Calculated properties

crystal, space group, case, theory, remark, result
IrAl intermetallic, "Pm3̄m, no. 221", "free-standing (100) nanofilm (thickness 0.75 nm), 5 atomic layers, symmetric Al termination", PBEsol on rescaled r²SCAN geometries, this method missed its lab check on elements' work functions, workfunction ϕ 4.26 eV
H interstitial in low-density amorphous InGaZnO₄ (5.53 g/cm³), -, model 8 (168 atoms/cell), DD-PBE0 + transition-state theory with r²SCAN prefactors, "a learned potential made the glass; the activation energy is too high, to judge by measurements", "trap-limited defect diffusivity at 100 °C as log10(D in cm²/s), E_F at the CBM, trapping in charge state -1 -23.4; trap-limited defect diffusivity at 200 °C as log10(D in cm²/s), E_F at the CBM, trapping in charge state -1 -18.6; trap-limited defect diffusivity at 300 °C as log10(D in cm²/s), E_F at the CBM, trapping in charge state -1 -15.4; trap-limited defect diffusivity at 400 °C as log10(D in cm²/s), E_F at the CBM, trapping in charge state -1 -13.2"
dissociation of adsorbed CH₃CH into adsorbed CH₃C and H on W(110), -, -, harmonic transition-state theory on rev-vdW-DF2, this method missed its lab check on barriers, base-10 logarithm of the per-site reverse rate constant in s⁻¹ at 300 °C and unit coverages 3.3
ring fragment cyclo[C(C(C)(CH₃))CHCC(CH₂)CHCH] adsorbed on the Ru(0001) facet, -, -, rev-vdW-DF2, -, closest C(ads)–Ru(surf) contact 2.00 Å; length of the longest C-C bond within the adsorbed species 1.51 Å
CHCHCHC(ads) on hex. MoSi₂(101̄1) (Si-term.), -, -, rev-vdW-DF2, -, closest C(ads)–Si(surf) contact 1.85 Å; closest C(ads)–Mo(surf) contact 2.30 Å; length of the longest C-C bond within the adsorbed species 1.51 Å; longest intra-adsorbate C-H bond length 1.10 Å
silicon-doped wurtzite AlN (18.8% of the cation sites) with 6.25% compensating cation vacancies, -, "cell and ions relaxed to zero stress, single Al₃₆Si₉N₄₈ SQS cell", HSE06, -, piezoelectrically stiffened longitudinal sound velocity along the c axis 10.76 km/s
"dried amorphous SiO2, with strained, exposed Si and 1.4 free OH per nm²", -, "C atom (bonded to H, O and C) of intact adsorbed butanal, coverage 0.69 per nm²", r²SCAN ΔSCF on r²SCAN+rVV10 geometries, "not checked against measurements; one small patch, and a learned potential made the glass; the surface is metastable, as it has a lower form; at best metastable, as a reacted form is lower", "initial-state part of the C 1s shift (relative to C bonded to H, O and C in gaseous butanal) 2.88 eV"
gas-phase dissociative ionization e⁻ + Si(CH2SiMe3)F3 → SiF3⁺ + CH2SiMe3 + 2 e⁻, -, -, PBE0-D3(BJ)//ωB97X-D3(BJ), not checked against measurements, thermodynamic energy threshold E_thr at 0 K 13.52 eV
SrMgIn₃ intermetallic, "I4̄m2, no. 119", crystal structure from r2SCAN, HSE06 + Boltzmann transport with a constant relaxation time, the same calculation in r2SCAN missed its lab check on Hall coefficients for a constant mean free path; so anisotropic that a polycrystal's value can lie far from the mean, "ordinary Hall coefficient for B ∥ a and ω_cτ ≪ 1 at 295 K (R_H < 0 for electrons) -0.174 ×10⁻¹⁰ m³/C; R_H (ordinary, B → 0, B ∥ c, T = 295 K, negative if electron-like) -0.460 ×10⁻¹⁰ m³/C; directionally averaged low-field Hall coefficient R_0 at T = 295 K -0.269 ×10⁻¹⁰ m³/C"
4H-SiC, "P6₃mc, no. 186", "point defect O_C, 4H, C(h) site, q = 0, O off-center", r²SCAN, -, distance r(O–Si) to the nearest Si (counting atoms neighbouring O or its initial position) 1.72 Å; O–Si distance for the 2nd nearest Si atom among the neighbors of O and of its initial site 1.75 Å; d(O–Si) for the 3rd closest Si neighboring O or its starting site 1.99 Å; 4th shortest O···Si contact distance among Si atoms adjacent to O or to its initial position 2.64 Å
"SiMe3(OH) adsorbed on hydroxylated monoclinic ZrO2(-111), with 4.5 bridging OH per nm²", -, "coverage 0.75 per nm², reacted: split into SiC3H9O (on Zr) and H (on O), 1 O-H bond opened", HSE06-D3//r²SCAN+rVV10, not checked against measurements; other products may be lower, E_ads for reactive adsorption from the gas phase (negative if exothermic) -1.89 eV
diamond cubic Si, -, "point defect Tiᵢ, charge +2, spin 1, about C3v symmetry, nucleus: Ti with 10 Si at 2.48 to 2.81 Å, part of the defect and with the most spin", DD-PBE0 on HSE06 geometries, "transition-metal guests' couplings missed their lab check; much of the isotropic part may be the PAW potential's error; the orbital term is left out, and may be large", A_iso(⁴⁷Ti) 13.0 MHz
bare (110) face of RuAl, -, "surface Ru atom (bonded to 6 Al and 4 Ru, and to Cl of the adsorbate; level with the adsorbate-free surface's top heavy atom; one of 2 alike) beside reacted InCl3 (split into ClIn (on Ru) and 2 × Cl (on Al and Ru)), at a coverage of 1.00/nm²", RPBE ΔSCF on r²SCAN+rVV10 geometries, "its lab check passed, but had no case like this; its calibration, in a metal, may not carry over; other products may be lower", Ru 3d5/2 XPS peak position on a Fermi-referenced binding-energy scale calibrated with one measured line 278.70 eV
Ru interstitial in a-Pd₈₀Si₂₀, -, "geometry-optimized from the largest cavities, site average", PBEsol on r²SCAN geometries, not checked against measurements; a learned potential made the glass; other atoms move most in some hops; the electronic state varies in some hops, "E_sol at the saddle point of the easiest hop, referenced to bulk Ru 2.65 eV"
gas-phase dissociative ionization e⁻ + SiMe(OMe)2 → Si(OMe)2⁺ + CH3 + 2 e⁻, -, -, PBE0-D3(BJ)//ωB97X-D3(BJ), not checked against measurements, thermodynamic energy threshold E_thr at 0 K 10.24 eV
oxygen vacancy defect in an amorphous HfO₂ capacitor with top and bottom TiN(111) electrodes and 5.2 more oxygen atoms per nm², -, "1.6 Å from the outermost atomic plane of the electrode at interface 2, coordinated by 3 Hf and 3 Ti, 8.6×10¹³ cm⁻²", r²SCAN, one site in one model, number of electrons transferred from the defect to the electrode (Bader) 0.59; smallest Ti-Ti separation across the vacancy 2.95 Å
SiMe3(OH) adsorbed on a free monolayer of MoS2, -, "molecular adsorption, coverage 0.72 nm⁻²", ωB97M-V//r²SCAN+rVV10, not checked against measurements, binding energy to the surface (negative if bound) -0.44 eV
the product complex of the gas-phase ligand exchange TaBr5 + AlI3 → TaBr4I + AlBrI2, -, singlet, r²SCAN-D4//ωB97X-D3(BJ), not checked against measurements, "enthalpy minus the summed enthalpies of the isolated reactants, all at 298 K -73.8 kJ/mol"
free-standing cubic (P4̄3m) HfO₂(111) slab with 5 cation layers, -, "per face and per 44 Å² cell: 2 O exchanged, each for 2 F", PBEsol on r²SCAN+rVV10 geometries, "not checked against measurements; the film left that phase as it relaxed, and what it became depends on the search; the bare film was held to its symmetry", "oxygen-to-fluorine substitution energy of the bare film per O replaced by 2 F (reactant HF, byproduct H₂O, negative if favorable) -2.150 eV"
rutile (TiO₂), -, "Vac_O-Al_Ti pair, charge 0, spin 1/2, about C1 symmetry, nucleus: O with 2 Ti at 1.81 to 2.08 Å and 1 Al at 1.86 Å, 2.08 Å from the atom with the most spin", HSE06, -, a_iso(¹⁷O) 3.67 MHz; ¹⁷O axial hyperfine parameter b with A∥ = a + 2b -1.14 MHz; electric quadrupole interaction constant eQV_zz/h of O-17 1.97 MHz; η_Q 0.32; site spin magnetisation (Voronoi-cell integration) 0.011 electrons; site-projected net spin of s character (PAW sphere) -0.001 electrons
gas-phase dissociative electron attachment e⁻ + PtMe3(OH) → PtMe2(OH) + CH3⁻, -, -, B2GP-PLYP-D3(BJ)//ωB97X-D3(BJ), not checked against measurements, thermodynamic energy threshold E_thr at 0 K 2.24 eV
Zn-Si co-doped wurtzite AlN with 25% Zn and 25% Si on the cation sites, -, "cell and ions relaxed to zero stress, single Al₂₄Zn₁₂Si₁₂N₄₈ SQS cell", LDA, not checked against measurements, unit-cell parameter a 3.074 Å; c-axis lattice parameter 4.975 Å
SiH₃OC(CH₃)(CHC(CH₃)(O)) on Mo(110), -, -, rev-vdW-DF2, "this method missed its lab check on binding energies; a lower, chelated state may have been missed; some starts fell apart, so it may be short-lived", "adsorption Gibbs free energy ΔG_ads(T, p) at T = 200 °C and p = 10 Pa, harmonic approximation -2.93 eV; adsorption Gibbs free energy ΔG_ads(T, p) at T = 300 °C and p = 10 Pa, harmonic approximation -2.60 eV; adsorption Gibbs free energy ΔG_ads(T, p) at T = 400 °C and p = 10 Pa, harmonic approximation -2.28 eV"
dissociative electron attachment to gas-phase InFBr yielding F⁻ and InBr, -, -, CCSD(T)//ωB97X-D3(BJ), not checked against measurements, thermodynamic energy threshold E_thr at 0 K -0.62 eV